DFT results

We ran PBEsol on ScAg2InS4 [P2/m] and found that its absorption edge at α = 10 μm⁻¹ is 2.363 eV, its reflectivity at 589 nm is 29.48 %, its n(589 nm) is 3.334, its Im(ñ) at 589 nm is 0.355, its n(193 nm) is 1.577 and its Im(ñ) at 193 nm is 1.738.
When MnVSe3 [P21/m] (+1.5% biaxial strain in the (001) plane) is calculated with rVV10, the net magnetic moment μ is 0.00 μB/atom.
When Ta3MoN2 [P-3m1, no. 164] (12% unlike-species pairs, P-3m1 ordering) is calculated with PET-OMAD-S (machine-learned potential), the volume is 12.8 Å^3/atom.
We ran MACE-MPA-0 (machine-learned potential) on Y7Ni2TeSe [Imm2, no. 44] and found that its volume is 25.6 Å^3/atom.
We ran OFR2 on Ti4InC2O [P-6m2, no. 187] and found that its density of states N(E) averaged over approximately EF ± 0.2 eV is 0.375 states/eV per atom.
We ran MACE-MPA-0 (machine-learned potential) on Sr2P2O5 [Immm, no. 71] (remark: doubtful: it relaxed to a cell whose proportions differ from the given one's by over 8%) and found that its minimum optical phonon frequency ω_min at the Γ point (imaginary modes negative) is -496.3 1/cm.
When IrCoGe2Si2 [R-3m, no. 166] is calculated with PBEsol+DMFT, the theoretical band-gap energy is 0.00 eV.
We ran PET-OMat-S (machine-learned potential) on a nanosheet of MgGe12 and found that its heat of formation is 0.51 eV atom⁻¹.
When ordered Rb0.5K0.5Cu2Cl2I [Pm, no. 6] (+3% (100) biaxial strain) is calculated with HSE06, the theoretical lowest direct bandgap is 3.426 eV, the strain energy per atom is 1.125 meV/atom and the mean in-plane stress (negative in compression) is 0.263 GPa.
We ran CHGNet 0.3.0 (machine-learned potential) on ordered Ga0.25Al0.75P0.75As0.25 [Pm, no. 6] and found that its volume is 21.5 Å^3/atom.
When HfPd6Sn [P4/mmm, no. 123] is calculated with PBEsol+SOC, the density of states N(E) averaged over approximately EF ± 0.2 eV is 0.185 states/eV per atom.
When ordered Ba0.5Sr0.5AuSBr [P4mm, no. 99] is calculated with SCAN, the density of states N(E) averaged over approximately EF ± 0.2 eV is 0.424 states/eV per atom.